Simulation summary

- Rb2V2WTeO12 [No. 5]: r2SCAN+U calculated band gap 2.73 eV